Calculated properties

the reaction CH3* → CH2* + H* on Ir(111) precovered with 7.8 CH3 per nm², 1.03 nm² cell; rev-vdW-DF2 (remark: this method missed its lab check on clean surfaces' barriers); intrinsic activation energy of the surface step, from the adsorbed reactant: 0.30 eV; coverage-induced shift of the transition-state energy from its clean-surface value, both relative to the gas phase: 1.03 eV
tetragonal (P42/nmc) HfO2 doped with 6.25 at.% Ce (cation basis), in-plane lattice fixed to the polar phase's (001) plane at 0% biaxial strain, most stable orientation of this phase, one Hf30Ce2O64 special quasirandom structure; r²SCAN (remark: not checked against measurements; the tetragonal cell has distorted in this method); shortest edge length of the pseudo-cubic unit cell: 5.058 angstrom; intermediate pseudocubic lattice parameter: 5.114 angstrom; long-axis lattice parameter of the pseudocubic cell: 5.268 angstrom
amorphous ternary oxide containing indium and zinc in a mole ratio of 2 to 1, O atom (bonded to 2 In and 2 Zn; 3.74 Å from the defect) at an O vacancy holding two H (charge 0; as two H on metals; the missing O was bonded to 2 In and 2 Zn; nearest metals In at 2.1 Å, Zn at 2.2 Å, Zn at 2.3 Å, In at 2.3 Å and Zn at 3.3 Å); HSE06 on r²SCAN geometries (remark: such values missed their lab check; a learned potential made the glass); C_Q(¹⁷O): 2.57 MHz
free-standing ZrO2 slab (parent phase: polar orthorhombic Pca21, orientation: (001), cation layers: 6), polar axis c, in-plane lattice relaxed, with areas as cut, with 1 × (OH⁻ added on the positive face and H⁺ added on the negative face) per 27 Å² cell; PBEsol on r²SCAN+rVV10 geometries (remark: not checked against measurements; rough, as the bare film leaves this phase); ΔE per surface charge pair added by H2O uptake, vs. the bare slab (negative if favorable): 0.832 eV
gaseous TeBr2⁺, doublet, cation of: tellurium dibromide; ωB97X-D3(BJ); r(Te-Br) (center to ligand): 2.380 angstrom; bond angle ∠(Br–Te–Br): 101 degrees
gas-phase reaction GaH2(nPr) → GaH + C3H8; ωB97M-V//PBE0-D3(BJ) (remark: not checked against measurements); ΔrH(298 K): 40.1 kJ mol⁻¹; ΔG (298 K, 1 bar): 3 kJ mol⁻¹; ΔG (500 K, 1 bar): -22 kJ mol⁻¹; ΔG (700 K, 1 bar): -46 kJ mol⁻¹
ring ligand detachment from adsorbed Sc(cyclo[CCHCHCHCH]) to form Sc* and cyclo[CCHCHCHCH]* on the mixed Al–Sc termination of Al3Sc(111); RPBE//rev-vdW-DF2 (remark: this method puts whole depositions too far uphill); energy of reaction with all species adsorbed separately: 1.36 eV
AsIn (space group #216), under [100] uniaxial tensile stress; r²SCAN; interatomic distance of the most elongated In-As neighbor pair at 27.5% strain in tension: 2.806 angstrom; interatomic distance of the most elongated In-As neighbor pair at 30% strain in tension: 2.823 angstrom; interatomic distance of the most elongated In-As neighbor pair at 32.5% strain in tension: 2.840 angstrom; interatomic distance of the most elongated In-As neighbor pair at 35% strain in tension: 2.856 angstrom; interatomic distance of the most elongated In-As neighbor pair at 37.5% strain in tension: 2.861 angstrom
Al3V (space group #139), Al-on-vanadium antisite, Al3Ti-type structure; PBEsol + dilute-defect thermodynamics (remark: not checked against measurements); effective formation energy at 300 °C in the stoichiometric crystal: 1.89 eV; apparent activation energy of defect formation at 300 °C for a 0.2 at.% Al excess: 0.20 eV; apparent activation energy of defect formation at 300 °C for a 0.2 at.% V excess: 3.15 eV
reaction of Si(OH)(CH3)(OSiH3)2 with HF in water to give CH4 and SiF(OH)(OSiH3)2, 1 M undissociated species in pure water, implicit solvent only; DLPNO-CCSD(T)/CBS//B3LYP-D4 plus ωB97M-V/SMD solvation (remark: checked against only a few measurements; the continuum hydrates HF too weakly); Δ_rG(25 °C): -130.2 kJ mol⁻¹
restructured bare (001) surface of monoclinic HfO2 following uptake of 2.8 HF per nm², periodic surface cell, 1.05 nm² in area; HSE06//r²SCAN+rVV10 (remark: a rebuilt layer, which a real surface needn't reach); VBM of the upper half of the slab vs. vacuum: -8.17 eV; conduction band minimum of the slab's upper half relative to vacuum: -2.13 eV
clean Cu(111) surface, O atom (bonded to C, and to Cu of the surface; accepting an H bond from O) of intact adsorbed hexafluoroacetylacetone (enol), coverage 1.14 × 10¹⁴ cm⁻²; PBEsol ΔSCF on r²SCAN+rVV10 geometries (remark: not checked against measurements); core-level O 1s binding-energy shift (relative to O bonded to C in gaseous Hhfac, after adding the adsorbate-free surface's work function): -3.33 eV
disordered RuO2 layer on Ru(0001), with 3.8 OH per nm² (a model of ruthenium's native oxide), reaction O-H* + RuO4 → O-RuO3(OH)*, 1.57 nm² cell, gas at 10 Pa; transition-state theory on rev-vdW-DF2//r²SCAN+rVV10 (remark: this method missed its lab check on sticking probabilities; a structure isn't fully relaxed; includes a rearrangement of the surface; its electronic state is in doubt; one patch of a glass that a learned potential made; other bonds change too; the product can fall back, so it assumes a further step that takes 1 s); log10 of the net rate per site in s⁻¹ at 150 °C, ignoring competing reactions: 3.5; log10 of the net rate per site in s⁻¹ at 250 °C, ignoring competing reactions: 2.7; log10 of the net rate per site in s⁻¹ at 350 °C, ignoring competing reactions: 1.4; log10 of the net rate per site in s⁻¹ at 450 °C, ignoring competing reactions: -0.8
4H-CSi, C–C defect pair (C(i)–C(Si)), 4H polytype, charge +2, Cs symmetry, local vibrational mode: the 2nd highest of 5; r²SCAN; proportion of the vibrational mode's kinetic energy carried by the other atom of the defect's C pair: 0.56; fractional contribution to the mode's kinetic energy from one C neighbor 1.46 Å from the defect C (top contributor of 2 such neighbors): 0.20; fractional contribution to the mode kinetic energy from the lesser contributor of 2 carbon atoms 1.46 Å from the defect's carbon: 0.20; angle between the c axis and the displacement of the other of the two C atoms in the defect: 90 degrees
amorphous HfSiO4, reaction Hf-O + HCl → Hf-Cl + H-O of one molecule with one Hf-O bond, at one 2.16 Å bond picked as typical, with the attacked Hf bonded to 7 O, and the leaving O to 1 Si and 2 Hf at angles of 91° and 137° to the bond; r²SCAN on r²SCAN+rVV10 geometries (remark: not checked against measurements; a learned potential made the glass; the search is unsure in glasses with a metal); encounter complex energy relative to the infinitely separated molecule and glass: 0.32 eV
isolated neutral Ru–Rh diatomic system, head-on impact, CM-frame energies, lowest electronic state obtained; scalar-relativistic Hartree-Fock (remark: not checked against measurements); apsis of the collision at 3 eV: 1.984 angstrom; apsis of the collision at 10 eV: 1.665 angstrom; apsis of the collision at 30 eV: 1.383 angstrom; apsis of the collision at 100 eV: 1.131 angstrom; apsis of the collision at 300 eV: 0.913 angstrom; apsis of the collision at 1000 eV: 0.691 angstrom
dried a-SiO2 with strained, exposed Si atoms and 1.4 free OH groups per nm², surface O atom (bonded to Si, and to Si of the adsorbate; 0.9 Å below the adsorbate-free surface's top heavy atom) beside reacted SiF4 (split into F3Si (on O) and F (on Si)), coverage 0.69 × 10¹⁴ cm⁻²; r²SCAN ΔSCF on r²SCAN+rVV10 geometries (remark: its lab check passed, but had no case like this; one small patch, and a learned potential made the glass; the surface is metastable, as it has a lower form; other products may be lower); E_B(O 1s) (adsorbate-free surface E_vac = 0, calibrated to one experimental line): 538.93 eV; E_B(O 1s) − E_B(substrate O 1s): 0.77 eV; O 1s BE shift from the substrate line (initial-state part only): 0.49 eV; final-state contribution to the O 1s core-level shift relative to the substrate peak: 0.28 eV
fourth transition state in the aqueous oxidation of the In-As bond of In(OH)2(H2O)-AsH2 (a cluster model of InAs) by H2O2 with H3O⁺, 3 further explicit waters, etchant at 1 mol/L, its parts already together, multistep oxidation; at this point: In-As breaks; ωB97M-V/SMD//B3LYP-D4 (remark: the vibrations don't confirm a saddle); WBI(In–As_leaving): 0.07; IAO partial charge of the central In: 1.62 e; IAO charge on the leaving As: 0.59 e
clean Ru(0001) surface, reaction CHO2* + H2O → HCOOH + OH* at a full inhibitor layer of HCOOH (bound by HCOOH → CHO2* + ½ H2; 7.6 per nm²), 1.57 nm² of surface per supercell; r²SCAN+rVV10; d_TS(H–O) of the bond formed in the reaction: 1.02 angstrom; d_TS(O–H) of the bond cleaved in the reaction: 1.85 angstrom; O-Ru interatomic distance at the TS geometry (shorter of two bonds broken in the reaction): 2.14 angstrom; longer of the two scissile O–Ru bond lengths in the TS geometry: 2.23 angstrom; lower limit of the transition-state imaginary frequency: 416 cm⁻¹; zero-point energy correction to the transition-state energy relative to the separated reactants: 0.06 eV
Al(C2H5)2Cp adsorbed on Al/Ni-terminated NiAl(110); RPBE//rev-vdW-DF2 (remark: the same calculation in rev-vdW-DF2 missed its lab check; some starts fell apart, so it may be short-lived); formation energy (against Al(C2H5)2Cp(g)): 0.54 eV; energy of formation from Al(s), CH4(g) and H2(g): 10.28 eV
crystalline InGaZnO4 (R3m) at a substitutional La doping level of 3.1×10²¹/cm³ (In-site fraction 25%), ordered uncharged dopants in a crystal with separate gallium and zinc layers, r2SCAN-optimized lattice of the undoped material, spin-orbit effects ignored; LAK on r²SCAN geometries (remark: not checked against measurements); calculated undoped band-gap energy E_g0: 1.981 eV; calculated eigenvalue gap between occupied and empty bands of the doped system on the k-mesh used: 2.313 eV
monoclinic HfO2(001) slab confined between the (001) faces of two Ti3AlC electrodes, Ti atom (bonded to 2 C at 2.09 to 2.10 Å and 4 Al at 2.78 to 2.99 Å; 4.1 Å into the electrode from the electrode's outer plane) in a stack; PBEsol ΔSCF on r²SCAN geometries (remark: atoms' shifts narrowly missed their lab check; one small model of the interface; the stack's own moments are left out); XPS binding energy of Ti 2p3/2 with respect to the Fermi level, calibrated to a single experimental line: 454.63 eV; relative Ti 2p binding energy (mean line inside the electrode set to zero): 0.05 eV; Ti 2p XPS shift (initial-state part, referenced to the average peak position inside the electrode): 0.05 eV; core-hole screening contribution to the Ti 2p binding energy shift from the average line position inside the electrode: 0.00 eV
gaseous GaCl2(AsH3)⁺, singlet, cation of: (arsine)dichlorogallium; ωB97X-D3(BJ); net atomic charge of gallium in the Hirshfeld scheme: 0.57 e; partial charge per Cl atom (Hirshfeld): -0.08 e; Hirshfeld charge on the arsine ligand: 0.59 e
bare InP(110), surface In atom (bonded to 3 P, and to O of the adsorbate; 0.5 Å below the adsorbate-free surface's top heavy atom) beside intact adsorbed acetic acid, coverage 0.68 per nm²; PBEsol ΔSCF on r²SCAN+rVV10 geometries (remark: its lab check passed, but had no case like this; its calibration, in a metal, may not carry over); E_B(In 3d5/2) (adsorbate-free surface E_vac = 0, calibrated to one experimental line): 449.21 eV
OH adsorbed on Al/Ir-terminated IrAl(110), slab area 1.02 × 10⁻¹⁴ cm² per cell; rev-vdW-DF2; eΦ at an adsorbate coverage of 1.0 per nm²: 4.71 eV; mean Bader partial charge summed over each adsorbate, at 1.0 adsorbates per square nanometer: -0.81 e; eΦ at an adsorbate coverage of 3.9 per nm²: 3.47 eV; mean Bader partial charge summed over each adsorbate, at 3.9 adsorbates per square nanometer: -0.82 e
beta-N4Si3, Ge substitutional on Si, q = -2, Ge relaxed into a vacancy–Ge_i-like complex, phonon–electron scattering omitted, n_def = 1 × 10^20 cm^-3; HSE06 (partly with r²SCAN force constants) + T-matrix and Boltzmann transport (remark: the same calculation in r2SCAN missed its lab check on dopants that give free carriers; the defect's scattering is probably a little low; this method makes the pure crystal's conductivity far too high); average rate of phonon scattering by defects at 2 THz from bond-stiffness changes alone: 0.73 ns⁻¹; average rate of phonon scattering by defects at 3 THz from bond-stiffness changes alone: 9.8 ns⁻¹; average rate of phonon scattering by defects at 4 THz from bond-stiffness changes alone: 13 ns⁻¹; average rate of phonon scattering by defects at 6 THz from bond-stiffness changes alone: 180 ns⁻¹; average rate of phonon scattering by defects at 8 THz from bond-stiffness changes alone: 160 ns⁻¹; average rate of phonon scattering by defects at 12 THz from bond-stiffness changes alone: 150 ns⁻¹
a-Ga-Zn-O (Ga:Zn = 1:2) containing an F_i defect, fluoride site in the -1 state, F bound to 3 Zn (2.04, 2.11, 2.15 Å), E_F at the CB edge, vs. ½F2; HISS (remark: a learned potential made the glass; not checked against measurements; one site in one model); E^f (q = -1): -4.22 eV
F-adsorbed diamond(100) (θ = 15.8 F/nm², clean starting surface: 2×1, symmetric dimers), removal of one surface atom as CF(g), periodic surface cell, 1.01 nm² in area; HSE06//r²SCAN+rVV10 (remark: not checked against measurements; an upper bound; r2SCAN+rVV10's magnetism here may be an artefact); E_removal (easiest site found, any ligands from the surface): 8.82 eV
amorphous mixed oxide of indium, gallium and zinc in the atomic proportions 4:2:3, In atom (bonded to 5 O; 3.46 Å from the defect) at an O vacancy holding one H (charge +1; as H on metal; the missing O was bonded to 1 In, 1 Ga and 1 Zn; nearest metals Ga at 1.9 Å, Zn at 2.3 Å, In at 2.6 Å, Zn at 3.0 Å and In at 3.5 Å); HSE06 on r²SCAN geometries (remark: such values missed their lab check, which had only other elements; a learned potential made the glass); indium-115 quadrupolar coupling C_Q: -159 MHz
the gas-phase ion-pair formation e⁻ + SrO → Sr⁺ + O⁻ + e⁻; CCSD(T)//ωB97X-D3(BJ) (remark: not checked against measurements); 0 K thermochemical threshold energy: 8.40 eV
Mo (space group #229), argon replacing molybdenum at the pure screw (1/2)⟨111⟩ dislocation, slip vector 1/2⟨111⟩, line sense along ⟨111⟩, one defect per 8.1 Å of dislocation length; RPBE on PBEsol geometries (remark: the same calculation in r2SCAN missed its lab check in other metals); defect–dislocation binding energy, positive for attraction: 1.37 eV
amorphous mixed oxide of indium, gallium and zinc in the atomic proportions 1:3:6, O atom (neighbours Ga at 1.90 Å (which has 5 O), Zn at 1.91 Å (4 O), Zn at 2.01 Å (5 O), Zn at 2.22 Å (4 O)), quenched structure 4, no defects; LAK ΔSCF on r²SCAN geometries (remark: not checked against measurements; a learned potential made the glass); O 1s core-level shift (CLS) from the mean O binding energy in the pristine film: 0.03 eV